* Cu2 Si2 Th1 (#139), Sr substituting for Th, 1 in 5: r2SCAN meta-GGA density of states within about 0.4 eV of the Fermi level 0.241 states/eV per atom